First-principles data

zinc-blende CdTe (space group F-43m), Cl on Te's site, charge +1 by r2SCAN (remark: such values missed their lab check, which had only other elements) => mean initial-state Cd 3d binding energy shift of 3 atoms at 2.9 Å from the defect centre, relative to the pristine crystal 0.47 eV, ΔE_B(Cd 3d) w.r.t. perfect bulk (initial-state approx., 1 atom, 3.0 Å from defect center) 0.47 eV, mean initial-state Te 3d binding energy shift of 11 atoms at 4.6 Å from the defect centre, relative to the pristine crystal 0.30 eV
4H-carborundum, Cl_{C}, 4H polytype, charge state +3, C_3v symmetry by RPBE at r2SCAN's lattice => interatomic distance d_Cl–Si from the defect Cl, averaged over 4 adjacent Si atoms 2.299 Å
cubic Y2O3 (space group Ia-3), Al on Y's site next to N on O's site, in its lowest form at each charge by DD-r2SCAN (remark: the supercell may bias an open shell's anisotropy; not checked against measurements) => (dE_f/dε_∥)_min over orientations, (001) biaxial strain, tension positive, q = +2, E_F = E_VBM -5 meV/%, maximum dE_f/dε over defect orientations for biaxial tensile strain in the (001) plane, q = +2, E_F at the VBM 83 meV/%, rate of change of the formation energy with uniaxial-stress tensile strain along [110], q = +2, Fermi energy at the valence band edge, lowest value over orientations -44 meV/%, strain coefficient of the formation energy (tension positive) for uniaxial loading along [110] with free lateral relaxation, most positive over orientations, charge +2, Fermi level at E_V 110 meV/%
indium zinc oxide (amorphous, 1 In per 1 Zn), O atom (bonded to 1 In and 3 Zn; 3.26 Å from the defect) at an O vacancy (charge +2; the missing O was bonded to 4 In; nearest metals In at 2.2 Å, In at 2.3 Å, In at 2.4 Å, In at 2.8 Å and Zn at 3.2 Å) by HSE06 on r2SCAN geometries (remark: such values missed their lab check; a learned potential made the glass; the sign means little, as η is near 1) => electric quadrupole coupling constant C_Q of the O-17 nucleus -2.20 MHz
monoclinic ZrO2 (space group P21/c), Ca on Zr's site next to N on O's site, in its lowest form at each charge by r2SCAN (remark: not checked against measurements) => relaxation volume (charge state +1, electron reservoir at the VBM) 11.1 Å³, V_rel (q = +1, E_F = CBM) 11.2 Å³
IrSi (space group Pnma), Ar trapped at a vacancy of Si, Ar next to 6 Ir and 2 Si, including the vacancy's formation, Ar taken from Ar gas, removed Si referred to the pure element by RPBE on rescaled r2SCAN geometries (remark: not checked against measurements) => solution energy without ZPE correction 8.33 eV, dissolution energy with r2SCAN zero-point correction 8.37 eV
near-interface V_O in a ZrO2/SiO2/Si(001) heterostructure, 1.8 Å into the amorphous ZrO2 from interface 3, the second interface of SiO2 with ZrO2, at a site bonded to 3 Zr, Fermi level at the VBM of Si, against O2 molecules by HISS (remark: one site in one model; a lower structure may be missing; not checked against measurements) => formation energy of the +2 charge state 4.30 eV
carbon (C) (space group Fd-3m, No. 227), nearest-neighbor V_{C}–Be_{C} pair, q = -1, S = 1/2, approximate Cs symmetry by HSE06 => net spin magnetization summed over all Be sites -0.02 electrons, net spin magnetization summed over all C sites 1.02 electrons
Ge(111) with a single hydrogen atom chemisorbed on each first-layer germanium atom, etch step (*Ge)SiH(OH)2 + HCl(g) → *GeH + SiHCl(OH)2(g) (HCl breaking the last Si-Ge back bond), 1.25 nm² supercell by transition-state theory on RPBE//r2SCAN+rVV10 (remark: r2SCAN+rVV10 missed its lab check on barriers) => log10 of the reaction rate per free site in s⁻¹ from the gas phase at 1 Torr and 25 °C -20.2, log10 of the reaction rate per free site in s⁻¹ from the gas phase at 1 Torr and 250 °C -10.7, log10 of the reaction rate per free site in s⁻¹ from the gas phase at 1 Torr and 600 °C -5.5
vanadium disilicide (VSi2) (space group P6222, No. 180), antisite mixing between the sublattices, LRO parameter S = 0.50 (S = 1 ordered, S = 0 random), ferromagnetic starting moments, static lattice, direction-averaged by LDA + Kubo-Greenwood on PBEsol geometries (remark: not checked against measurements; the host has few or slow carriers, so it may be off severalfold; the lattice partly rebuilt itself on relaxing; a cell changed shape, which a film might not allow) => spin-up residual resistivity (spin parallel to the initial moments) 390 μΩ·cm, residual resistivity ρ_↓ of the spin channel antiparallel to the initial magnetic moments 390 μΩ·cm
argutite (germanium(IV) oxide), nearest-neighbor Si_{Ge}–As_{Ge} pair, charge 0, spin 1/2, about C2v symmetry, nucleus: Ge with 6 O at 1.87 to 1.92 Å, 2.93 Å from the atom with the most spin by r2SCAN on HSE06 geometries (remark: this charge is never the stable one; the isotropic part lacks core polarization) => a_iso(⁷³Ge) -29.0 MHz, ⁷³Ge anisotropic hf coupling A_aniso (A∥ = A_iso + 2A_aniso) 0.04 MHz
transition state of the gas-phase protolysis Al(CH3CH(CH3)O)(CH3)2 + CH3SH → Al(CH3S)(CH3)2 + CH3CH(CH3)OH, on the singlet surface by ωB97X-D3(BJ) => distance between the Al and O atoms of the bond being broken 1.84 Å, Mayer bond order of the breaking Al–O bond 0.73, distance between the H and S atoms of the bond being broken 1.55 Å, Mayer bond order of the breaking H–S bond 0.61, interatomic distance R(Al-S) of the incipient bond 2.41 Å, Mayer bond order (MBO) of the Al–S bond being formed 0.63